First-principles data

When rhombohedral Zn<sub>2</sub>CdMg<sub>2</sub>S<sub>5</sub> (No. 160) is calculated with PBEsol, the hole eff. mass (directional harmonic avg.) is 0.582 mₑ, the Hill shear modulus is 21.73 GPa, the Young's modulus E in the Hill approximation is 58.65 GPa, the C11 is 95.89 GPa and the C12 is 51.60 GPa.

We ran PBEsol on rhombohedral Hg<sub>4</sub>CdS<sub>2</sub>Se<sub>3</sub> (No. 160) and found that its bulk modulus B is 55 GPa.

When trigonal CrNaCsCl<sub>6</sub> (No. 149) is calculated with SevenNet-0 (machine-learned potential), the Hill shear modulus is 3.85 GPa, the Young's modulus E in the Hill approximation is 10.72 GPa, the C11 is 25.00 GPa, the C12 is 17.17 GPa, the C13 is 11.88 GPa and the C33 is 19.89 GPa.

We ran HSE12s on hexagonal Cr<sub>3</sub>N (No. 182) (-4.5% biaxial strain in the (0001) plane, other dimensions held) and found that its minimum optical phonon frequency ω<sub>min</sub> at the Γ point (imaginary modes negative) is 115.6 1/cm.

We ran HSE06 on MnCoNi4 (Pmm2) (at 20 GPa) and found that its average volume per atom is 10.6 Å3/atom.

We ran EV93 on rhombohedral MgLi<sub>2</sub>C<sub>2</sub>O<sub>6</sub> (No. 166) and found that its CBM effective mass is 1.06 mₑ.

When orthorhombic Ga<sub>2</sub>SrTe<sub>4</sub> (No. 66) is calculated with PET-OMat-S (machine-learned potential), the formation energy is -0.75 eV/atom.

When tetragonal SnCdNa<sub>2</sub>Te<sub>4</sub> (No. 82) is calculated with r²SCAN+D3(BJ)-ATM, the hole eff. mass (directional harmonic avg.) is 0.464 mₑ.

We ran LDA on rhombohedral HgCd<sub>3</sub>S<sub>2</sub>Te<sub>2</sub> (No. 160) and found that its formation energy is -0.40 eV/atom.

When tetragonal AlPdCa (No. 129) is calculated with PBEsol, the formation energy is -0.70 eV/atom.

We ran rSCAN on orthorhombic CuIrW<sub>2</sub> (No. 65) (remark: doubtful) and found that its Fermi velocity averaged over the Fermi surface is 4.709 10⁵ m/s.

Measurements on unstrained Co2B (C16 type, I4/mcm) find a = 5.016, c = 4.221 Å. Measurements on unstrained Co2B (I4/mcm) find a density of 8100 kg/m³. When tetragonal Co<sub>2</sub>B (No. 140) (-0.8% biaxial strain in the (001) plane) is calculated with r2SCAN, the a-axis lattice constant is 4.881 Å, the unit cell dimension c is 4.292 Å, the ρ is 8.359 g/cm^3, the mean nearest-neighbour (NN) spacing is 2.106 Å, the shortest center-to-vertex distance in the Co coordination polyhedron is 2.106 Å and the longest Co bond length in the first coordination shell is 2.711 Å.